{"formula": "TaFe4Al3(110) slab", "sg": "No. 123", "case": "6.2 Å film", "xc": "DFT-PBEsol", "average DOS within approximately ±0.2 eV of the Fermi level [states/eV per atom]": 1.078, "spin polarization P close to the Fermi level [%]": -58.87, "largest atomic spin magnetic moment [μB]": 1.911}
{"formula": "Ga2S3", "sg": "Cm", "case": "(010) surface, 7.3 Å film", "xc": "HSEsol", "remark": "doubtful: the cells may differ in a second way, such as a distortion that only some of them made, so their differences needn't come from the stated change", "calculated VBM–CBM gap [eV]": 3.48, "expt.": "bulk Ga2S3 (Cc): band gap 3.2 eV"}
{"formula": "SiSe2", "sg": "P21/c", "xc": "HSE06+D3", "calculated maximum gap around the Fermi energy [eV]": 3.439, "calculated highest occupied to lowest unoccupied eigenvalue gap [eV]": 3.439, "expt.": "SiSe2 (phase not stated): band gap 2.4 eV"}
{"formula": "D022 titanium trialuminide", "case": "Fe-on-Ti substitution, 1 in 9", "xc": "DFT-HSE06", "remark": "doubtful", "substitutional energy [eV]": 1.54}
{"formula": "BaNiAuP", "sg": "P4/nmm", "case": "(100) surface, 7.7 Å film", "xc": "MVS", "average DOS within approximately ±0.2 eV of the Fermi level [states/eV per atom]": 0.708}
{"formula": "IrSn", "sg": "No. 164", "case": "Cd-on-Ir substitution, 1 in 18", "xc": "DFT-HSE06", "average DOS within approximately ±0.4 eV of the Fermi level [states/eV per atom]": 0.284}
{"formula": "BaTa2O6", "sg": "C2/m", "xc": "r2SCAN+D3(BJ)-ATM", "remark": "doubtful", "orientationally averaged effective hole mass (harmonic average) [mₑ]": 1.288}
{"formula": "LuCo2Ge2", "sg": "I4/mmm", "case": "In substituting for Ge, 1 in 10", "xc": "DFT-r2SCAN", "substitutional energy [eV]": 1.74}
{"formula": "SrCa2Au(110) slab", "sg": "No. 99", "case": "10.6 Å film", "xc": "PET-MAD-S 1.6 (machine-learned potential)", "γ_surf [J/m2]": 0.54}
{"formula": "Zr5Ti3Co2Ag6", "sg": "No. 107", "xc": "DFT-r2SCAN", "formation energy from the elements [eV atom⁻¹]": -0.05}
{"formula": "Sc8CS4", "sg": "No. 166", "case": "neutral C self-interstitial, 26-atom cell, from the pure elements", "xc": "DFT-PBEsol", "defect formation enthalpy ΔHf [eV]": -1.71}
{"formula": "Ag5Al3", "case": "(100)-cut slab, about 9 Å thick ({103} on the underlying tetragonal axes), with Pd for the outermost Ag", "xc": "rMS-RPBEl", "remark": "doubtful", "average DOS within approximately ±0.2 eV of the Fermi level [states/eV per atom]": 0.370}
{"formula": "Zr3C2", "sg": "R-3m", "case": "(11-20) surface, 6.6 Å film", "xc": "DFT-HSE06", "average DOS within approximately ±0.2 eV of the Fermi level [states/eV per atom]": 0.594}
{"formula": "Cd2MgZn5Te8", "sg": "No. 8", "xc": "DFT-HSE06", "orientationally averaged effective hole mass (harmonic average) [mₑ]": 0.256, "ΔH_mix relative to CdZn3Te4 (Pmm2) and CdMg3Te4 (Pmm2) [meV atom⁻¹]": 3.514}
{"formula": "TiW2", "sg": "No. 227", "case": "Hf-on-Ti substitution, 1 in 8", "xc": "DFT-r2SCAN", "lattice constant a [Å]": 7.467, "average bond length at the dopant site (16 nearest neighbors) [Å]": 3.141, "volume change per atom [%]": 0.735}
{"formula": "MoMnAs", "case": "(110) film, about 8 Å thick (on the ordered crystal's own axes), with Fe for the outermost Mn", "xc": "PBEsol+DMFT", "largest lasting magnetic moment of any d shell in the paramagnetic regime [μB]": 0.169, "highest instantaneous on-site magnetic moment of the d electrons [μB]": 1.866, "m*/m_band": 1.219}
{"formula": "germanium(IV) oxide", "sg": "No. 33", "case": "neutral O self-interstitial, 24-atom cell, O-rich", "xc": "MACE-MPA-0 (machine-learned potential)", "defect formation enthalpy ΔHf [eV]": 1.55}
{"formula": "Sc6NbO12", "sg": "R-3", "case": "neutral Sc vacancy, 38-atom cell, from the pure elements", "xc": "DFT-PBEsol", "defect formation enthalpy ΔHf [eV]": 11.74}
{"formula": "Hf3Ti3VN7", "sg": "R3m", "xc": "DFT-PBEsol", "formation energy from the elements [eV atom⁻¹]": -1.75}
{"formula": "HoH2O2Cl", "sg": "P21/m", "case": "(010) surface, 3.6 Å film", "xc": "DFT-PBEsol", "calculated VBM–CBM gap [eV]": 0.67}
{"formula": "c-diindium trioxide", "case": "Bi-on-In substitution (site 1 of 2), 1 in 16", "xc": "DFT-PBEsol", "substitutional energy [eV]": 1.37}
{"formula": "Ta8V(110) slab", "sg": "No. 139", "case": "13.8 Å film", "xc": "r2SCAN+SOC", "calculated VBM–CBM gap [eV]": 0.00}
{"formula": "Ir4MgCd2Si", "sg": "Amm2", "xc": "r2SCAN-L", "average DOS within approximately ±0.4 eV of the Fermi level [states/eV per atom]": 0.404}
{"formula": "Hf3TiIr12", "sg": "No. 123", "case": "neutral vacancy on the Hf sublattice (site 2 of 2), 32-atom cell, from the pure elements", "xc": "DFT-r2SCAN", "defect formation enthalpy ΔHf [eV]": 6.24}